| compound | symmetry | method | result | measured |
|---|---|---|---|---|
| NaBI₄ | Cmcm | r2SCAN+rVV10 | calculated minimum direct band gap 2.57 eV | - |
| calcite-type InBO₃ | - | HSE | calculated minimum direct band gap 5.19 eV | - |
| rock-salt SrS | Fm3̄m | HSE06+D3 | calculated minimum direct band gap 3.89 eV; ρ 3.79 g/cm^3; ΔE vs. competing phases -386 meV atom⁻¹ | smallest direct gap 4.83 eV (NaCl structure, 2 K, at X), density 3.643 g/cm³ |
| NaMgAs | P4/nmm | HSE | calculated minimum direct band gap 1.76 eV; ρ 2.95 g/cm^3; ΔE vs. competing phases -95 meV atom⁻¹ | - |